| crystal | case | theory | remark | result |
|---|---|---|---|---|
| a-Si₂N₂O | nickel in an interstitial position, ⟨…⟩ over sites | HSE | this method missed its lab check in oxides; a learned potential made the glass; often inside a band | vertical level above valence band (charge +1 to +2) -0.36 eV; vertical level below conduction band (charge +1 to +2) 5.05 eV |
| a-HfSiO₄ | silver in an interstitial position, ⟨…⟩ over sites | HSE | this method missed its lab check; a learned potential made the glass | vertical level above valence band (charge 0 to +1) 2.99 eV; vertical level below conduction band (charge 0 to +1) 2.94 eV; vertical level above valence band (charge 0 to -1) 5.59 eV; vertical level below conduction band (charge 0 to -1) 0.36 eV; vertical level above valence band (charge -1 to 0) 2.58 eV; vertical level below conduction band (charge -1 to 0) 3.37 eV |
| a-SiN₁.₃₃₃ | carbon in an interstitial position, ⟨…⟩ over sites | HSE | this method missed its lab check in oxides; a learned potential made the glass; only 1 of 6 sites gave a value | vertical level above valence band (charge +3 to +2) 0.92 eV; vertical level below conduction band (charge +3 to +2) 3.51 eV |
| a-LaAlO₃ | gold in an interstitial position, ⟨…⟩ over sites | HSE | this method missed its lab check; a learned potential made the glass | vertical level above valence band (charge +2 to +1) 2.33 eV; vertical level below conduction band (charge +2 to +1) 2.94 eV; vertical level above valence band (charge 0 to +1) 1.70 eV; vertical level below conduction band (charge 0 to +1) 3.57 eV |